Computed values

With PET-OMat-S (machine-learned potential), we obtain for ThAl4C4 (space group #87) a bulk modulus K of 155 GPa.

Calculations on Hf4TiO10 (space group #12) with MACE-MPA-0 (machine-learned potential) yield a bulk modulus K of 247 GPa.